Simulation summary

Lu₂S₂Se (space group Immm) was studied in r²SCAN (remark: doubtful), where its hole conductivity effective mass (directional harmonic mean) equals 0.390 m₀.
Ga₃In₂P₃Te₂Se (space group Pmm2) was studied in HISS, where its hole conductivity effective mass (directional harmonic mean) equals 0.453 m₀ and its ΔH_mix relative to In₂Ga₃P₃Se₃ (Pmm2) and In₂Ga₃P₃Te₃ (Pmm2) equals 8.753 meV atom⁻¹.
Within PBEsol, Mg3HgZn4Se8 (space group P3m1) is found to have a hole conductivity effective mass (directional harmonic mean) of 0.305 m₀, a polycrystalline shear modulus in the Voigt-Reuss-Hill approximation of 18.91 GPa, an E_Hill of 50.89 GPa, an elastic stiffness c11 of 81.02 GPa and an elastic stiffness c12 of 43.47 GPa.
Mg₂SrSb₂O₈ (space group R-3) was studied in AM05, where its hole conductivity effective mass (directional harmonic mean) equals 2.555 m₀.
Within PBEsol, thallium lead triiodide (TlPbI₃) (space group R-3) is found to have a hole conductivity effective mass (directional harmonic mean) of 0.478 m₀, a polycrystalline shear modulus in the Voigt-Reuss-Hill approximation of 2.51 GPa, an E_Hill of 7.14 GPa, an elastic stiffness c11 of 18.42 GPa and an elastic stiffness c12 of 14.90 GPa.
BaSr2Al4O9 (space group R-3m) was studied in PBEsol (remark: doubtful), where its hole conductivity effective mass (directional harmonic mean) equals 1.264 m₀.
AlGaCu₂O₄ (space group Pmma) was studied in PBEsol (remark: doubtful), where its hole conductivity effective mass (directional harmonic mean) equals 2.184 m₀.
ordered SrAs₀.₂₅P₂.₇₅ (space group P1) was studied in PBEsol, where its hole conductivity effective mass (directional harmonic mean) equals 0.667 m₀, its polycrystalline shear modulus in the Voigt-Reuss-Hill approximation equals 19.31 GPa, its E_Hill equals 50.05 GPa, its Poisson's ratio ν_H in the Hill approximation equals 0.296 and its longitudinal acoustic velocity (polycrystalline average) equals 4.361 km/s.
Within PBEsol, InMgLiO₃ (space group Imm2) (remark: doubtful) is found to have a hole conductivity effective mass (directional harmonic mean) of 1.145 m₀.
Within LDA, magnesium thioindate (MgIn₂S₄) (space group I-4) is found to have a hole conductivity effective mass (directional harmonic mean) of 0.491 m₀.
YSbO3 (space group R3m) was studied in HLE17, where its hole conductivity effective mass (directional harmonic mean) equals 2.645 m₀.
CaZnGeSe4 (space group I-4) was studied in WC, where its hole conductivity effective mass (directional harmonic mean) equals 0.803 m₀.
GaIn₃Sc₃N₇ (space group R3m) was studied in r²SCAN, where its hole conductivity effective mass (directional harmonic mean) equals 0.492 m₀.
MgH4O2I2 (space group C2/m) was studied in r²SCAN, where its hole conductivity effective mass (directional harmonic mean) equals 0.974 m₀.
Within EV93, Zn₂Be₂STe₃ (space group Pmm2) is found to have a hole conductivity effective mass (directional harmonic mean) of 0.338 m₀.
Mg4ZnCdO6 (space group C2/m) was studied in HSE06, where its hole conductivity effective mass (directional harmonic mean) equals 1.355 m₀, its highest phonon frequency at q = 0 for the cell used in the calculation equals 586.7 1/cm and its ΔH_mix relative to Mg₂CdO₃ (Immm) and Mg₂ZnO₃ (Immm) equals 8.659 meV atom⁻¹.